- SnNbMoS₆ in P3m1: HSE06 hybrid DFT (remark: doubtful: it includes the strain energy of another functional's geometry) formation enthalpy -0.61 eV atom⁻¹